Crystal, Method, Remark, Result
"amorphous B-Mo-W-Ti (31 at.% Mo, 19 at.% W and 10 at.% Ti, balance B)", DFT-r2SCAN, a learned potential made the glass; this method failed its lab check, κ_total(600 K) 9.20 W/(m·K)
amorphous Mo50Si50, DFT-r2SCAN, a learned potential made the glass; this method failed its lab check, κ_total(600 K) 7.37 W/(m·K)
amorphous Hf3Cu2, DFT-r2SCAN, a learned potential made the glass; this method failed its lab check, κ_total(100 K) 1.64 W/(m·K); κ_total(150 K) 2.30 W/(m·K); κ_total(200 K) 2.95 W/(m·K); κ_total(250 K) 3.59 W/(m·K); κ_total(400 K) 5.53 W/(m·K); κ_total(500 K) 6.86 W/(m·K)
"amorphous Ti-Ni (46 at.% Ni, balance Ti)", DFT-r2SCAN, a learned potential made the glass; some cells are partly ordered; this method failed its lab check, κ_total(100 K) 1.77 W/(m·K); κ_total(150 K) 2.48 W/(m·K); κ_total(200 K) 3.13 W/(m·K); κ_total(250 K) 3.75 W/(m·K); κ_total(400 K) 5.62 W/(m·K); κ_total(500 K) 6.90 W/(m·K)
"amorphous Ni-Zn (35 at.% Zn, balance Ni)", DFT-r2SCAN, a learned potential made the glass; some cells are partly ordered; this method failed its lab check, κ_total(100 K) 3.06 W/(m·K); κ_total(150 K) 4.45 W/(m·K); κ_total(200 K) 5.82 W/(m·K); κ_total(250 K) 7.20 W/(m·K); κ_total(400 K) 11.6 W/(m·K); κ_total(500 K) 14.7 W/(m·K)
"amorphous Zr-Si-Ti-P (28 at.% Si, 16 at.% Ti and 5 at.% P, balance Zr)", DFT-r2SCAN, a learned potential made the glass; this method failed its lab check, κ_total(600 K) 7.76 W/(m·K)
"amorphous Ni-Ti-P (21 at.% Ti and 16 at.% P, balance Ni)", DFT-r2SCAN, a learned potential made the glass; this method failed its lab check, κ_total(600 K) 8.69 W/(m·K)
"amorphous Zr-Ni-Al (26 at.% Ni and 7 at.% Al, balance Zr)", DFT-r2SCAN, a learned potential made the glass; this method failed its lab check, κ_total(600 K) 9.60 W/(m·K)
"amorphous Ta-Zr (47 at.% Zr, balance Ta)", DFT-r2SCAN, a learned potential made the glass; some cells are partly ordered; this method failed its lab check, κ_total(600 K) 11.2 W/(m·K)
amorphous W79Si21, DFT-r2SCAN, a learned potential made the glass; some cells are partly ordered; this method failed its lab check, κ_total(600 K) 9.72 W/(m·K)
amorphous W78Al22, DFT-r2SCAN, a learned potential made the glass; some cells are partly ordered; this method failed its lab check, κ_total(600 K) 9.32 W/(m·K)
"amorphous Ta-Ti-Ni (44 at.% Ti and 10 at.% Ni, balance Ta)", DFT-r2SCAN, a learned potential made the glass; some cells are partly ordered; this method failed its lab check, κ_total(600 K) 10.1 W/(m·K)